Simulation summary

hybrid DFT (HSE06) gives As at an interstitial site in MgSe2Zn (P-4m2) (ordered alloy) a distance from the As atom to its nearest neighbour, Zn (charge +1) of 2.36 Å, a distance from the As atom to its nearest neighbour, Zn (charge 0) of 2.36 Å and a distance from the As atom to its nearest neighbour, Zn (charge -1) of 2.33 Å.

PBEsol ΔSCF on r2SCAN geometries predicts that a defect pair of Cu at an interstitial site and a substitutional B impurity at the Si site in α-quartz O2Si (P3221) (charge 0, atom: O with 1 B at 1.52 Å, 1 Si at 1.62 Å and 1 Cu at 2.04 Å, 1.5 Å from the defect) (remark: such values missed their lab check) has a core-level O 1s binding-energy shift (relative to the perfect crystal) of -0.50 eV.

DFT (r2SCAN) predicts that a defect pair of F at an interstitial site and a substitutional Ca impurity at the Ga site in wurtzite GaN (P63mc) (charge -1, C1 symmetry, local vibrational mode: the 3rd highest of 9, mostly of atoms other than the defect's F) (remark: may lie within the host's longitudinal optical band) has a share of the mode's kinetic energy (on an N 2.27 Å from the defect's F) of 0.64 and a share of the mode's kinetic energy (on the defect's F) of 0.03.

DFT (r2SCAN) gives polar orthorhombic (Pca21) HfO2 with Ba on 6.25% of the cation sites and compensating vacancies on 3.12% of the O sites ((001) film at -2% biaxial strain, one quasi-random Hf30Ba2O62 cell, single domain, axis 1 the long one and 3 along the polarization as counted from fluorite) (remark: not checked against measurements) an elastic constant C44 of 95 GPa, an elastic constant C55 of 90 GPa and an elastic constant C66 of 125 GPa.

r2SCAN ΔSCF on r2SCAN+rVV10 geometries predicts that a surface O atom (bonded to 2 Ga, and to Ga of the adsorbate; 1.7 Å below the adsorbate-free surface's top heavy atom) beside the adsorbed product of the step O-GaEt2* + O3 → O-GaEt(CH2CH2-OOOH)* (earlier: GaEt3 binds at O-H and loses Et as C2H6) on hydroxylated (010) face of beta-Ga2O3 bearing 5.8 terminal and 5.8 bridging OH groups per square nanometer (coverage 0.73 × 10¹⁴ cm⁻²) (remark: its lab check passed, but had no case like this; the product may have lower forms) has a core-level O 1s binding energy (from the vacuum level of the adsorbate-free surface, calibrated to one measured line) of 535.85 eV, a core-level O 1s binding-energy shift (relative to the substrate's own line) of 0.11 eV, an initial-state part of the O 1s shift (relative to the substrate's own line) of 0.16 eV and a final-state (screening) part of the O 1s shift (relative to the substrate's own line) of -0.05 eV.

transition-state theory on PBEsol with r2SCAN+rVV10's prefactor gives an isolated Zn adatom at the B-type step (triangular microfacet) on Ir(111) (remark: the same calculation in r2SCAN+rVV10 missed its lab check on barriers) a rate per path of hopping on the terrace (25 °C) of 6e+09 s⁻¹, a rate per path of hopping on the terrace (100 °C) of 2e+10 s⁻¹ and a rate per path of hopping on the terrace (250 °C) of 7.6e+10 s⁻¹.

HSE06 on r2SCAN geometries predicts that substitutional V on the Si site at the Si-core 90° Shockley partial in the basal plane of CSi (P63mc) (4H polytype, Burgers vector 1/3⟨1-100⟩, line along ⟨11-20⟩, glide plane (0001), core structure: glide set, with the single-period reconstruction, one defect per 12.3 Å of line) (remark: the same calculation in r2SCAN missed its lab check in Si) has a binding energy to the dislocation (positive if they attract, Fermi level 0.76 eV above the valence band) of 1.13 eV and a binding energy to the dislocation (positive if they attract, Fermi level 2.61 eV above the valence band) of 0.96 eV.

HSE06 on r2SCAN geometries gives an O atom (bonded to 1 In and 2 Ga; 2.99 Å from the defect) at an O vacancy (charge 0; the missing O was bonded to 1 Ga and 2 Zn; nearest metals Zn at 1.5 Å, Ga at 1.7 Å, Zn at 1.9 Å, Ga at 3.2 Å and In at 3.6 Å) in a-In–Ga–Zn–O with cation ratio In:Ga:Zn = 1:4:1 (remark: such values missed their lab check; a learned potential made the glass; includes a lasting rearrangement of the glass; the sign means little, as η is near 1) a quadrupole coupling C_Q of ¹⁷O of -5.11 MHz.

BEEF-vdW on rev-vdW-DF2 geometries gives an ordered monolayer of the sulfonic acid C6H6O3S (R-SO3H → RSO3* + ½ H2, R = phenyl) on (110) face of bare molybdenum (remark: this kind of calculation missed its lab check) a packing density with the lowest energy per molecule (out of 3.58, 4.09 and 4.77) of 4.09 molecules/nm².

PBEsol ΔSCF on HSE06 geometries gives a C atom (bonded to 1 O at 1.40 Å and 3 C at 1.63 to 1.67 Å; bonded to the added O; 0.9 Å into the 4H-SiC from the interface at the Si face (0001) of 4H-SiC) at a regular C-C bond with added O (charge 0; 0.5 Å into the 4H-SiC from the interface at the Si face (0001) of 4H-SiC) in a stack of 4H-SiC with SiO2 films on its polar faces (model 4) (remark: atoms' shifts narrowly missed their lab check; one small model of the interface; a bond of the stack has broken; the named bond stays whole, and another breaks) a core-level C 1s binding-energy shift (relative to the same atom without the defect) of 1.45 eV, an initial-state part of the C 1s shift (relative to the same atom without the defect) of 1.49 eV and a final-state (screening) part of the C 1s shift (relative to the same atom without the defect) of -0.04 eV.

DFT (r2SCAN) gives a W atom (bonded to 1 O at 2.04 Å and 10 W at 2.71 to 3.18 Å; bonded to the added O; 4.4 Å into the electrode from the electrode's other outer plane) at interstitial O (3.5 Å into the electrode from the electrode's outer plane) in a stack of W(110)/m-HfO2(010)/W(110) stack with 5.6 extra O atoms per nm² (remark: one small model of the interface) a Bader charge of W (ground state) of 0.28 e.

ωB97M-V/SMD//B3LYP-D4 with 12 explicit outer waters and a learned potential's vibrations predicts that the aqueous conversion of [CeF4(OH)(H2O)2]⁻ (pentagonal bipyramidal, singlet) to [CeF4(OH)(H2O)2]⁻ (capped trigonal prismatic, singlet) (remark: not checked against measurements; unsure by about 10 kJ/mol) has a standard Gibbs energy change at 25 °C of 12.0 kJ/mol.